First-principles data

formula & case & theory & remark & surface-normal component of the infrared intensity per cell [km/mol] \\
\hline
amorphous HfO$_2$ surface with 6.7 OH groups per nm² & band of the bend of OH bonded to two Hf (the 2nd highest in wavenumber of 6 such; one mode per cell) at the reacting site before the step O-H* + O-HfCl3* → (O)2HfCl2* + HCl (earlier: HfCl4 binds at O-H and loses Cl as HCl), 1.2 nm² cell & PBEsol & not checked against measurements; one small patch, and a learned potential made the glass & 0.3 \\
amorphous InGaZnO$_4$ surface with 6.9 OH groups per nm² & band of the Al-O stretch of O bonded to Al, Ga and In (mixed with the In-O stretch of O bonded to Al, Ga and In; one mode per cell) at the reacting site after the step O-AlMe(OiPr)* + H2O → O-Al(OH)(OiPr)* + CH4 (earlier: AlMe2(OiPr) monomer binds at O-H and loses Me as CH4), 1.2 nm² cell & PBEsol & not checked against measurements; one small patch, and a learned potential made the glass; the product may have lower forms & 20 \\
bare germanium (001) surface with a 2×1 reconstruction & band of the bend of GeH bonded to three Ge (2 modes per cell) at the reacting site after the step Si2H6(g) → Si2H5* + H* (at neighbouring atoms of two dimers in one row (bare Ge and bare Ge)), 2.6 nm² cell & r²SCAN+rVV10 & not checked against measurements; the product may have lower forms & 0.2 \\
pristine Ru(0001) slab & band of the antisymmetric stretch of H bonded to B and Ru (mixed with the symmetric stretch of H bonded to B and Ru; the lower in wavenumber of 2 such; one mode per cell) at the reacting site after the step BH3 → BH2* + H*, 1.0 nm² cell & r²SCAN+rVV10 & not checked against measurements; the product may have lower forms & 0.0 \\
β-Si$_3$N$_4$(0001) covered with NH$_2$ (6.0 nm⁻²) and NH (6.0 nm⁻²) & band of the wag of NH2 bonded to two Si (mixed with the twist of NH2 bonded to two Si; one mode per cell) at the reacting site after the step N-H* + MoCl5 → N-MoCl4* + HCl, 1.5 nm² cell & r²SCAN+rVV10 & not checked against measurements; other bonds also changed, which the equation doesn't show; the product may have lower forms & 21 \\
otherwise hydrogen-terminated Si(110) surface & band of the bend of SiH bonded to Ge and two Si (mixed with the bend of SiH bonded to three Si; 2 modes per cell) beside the reacting site before the step SiH2Cl2(g) → SiH2Cl* + Cl* (at two bonded surface atoms (bare Si and bare Ge)), 1.3 nm² cell & rev-vdW-DF2 & not checked against measurements & 1.9 \\
pristine Au(111) slab & band of the rock of CH3 bonded to Si (mixed with the antisymmetric Si-C stretch of CH3 bonded to Si; the 2nd highest in wavenumber of 3 such; 2 modes per cell) at the reacting site after the step SiMe3(NMe2) → SiMe3* + NMe2*, 1.2 nm² cell & r²SCAN+rVV10 & not checked against measurements; the real surface's full reconstruction is left out; the product may have lower forms & 0.2 \\
α-cristobalite SiO2(101) with 4.9 single silanols per nm² & band of the bend of OH bonded to Si (mixed with the Si-O stretch of OH bonded to Si; the higher in wavenumber of 2 such; one mode per cell) at the reacting site before the step O-HfCl3* + tBuOH → O-HfCl2(OtBu)* + HCl (earlier: HfCl4 binds at O-H and loses Cl as HCl), 1.6 nm² cell & PBEsol & not checked against measurements & 57 \\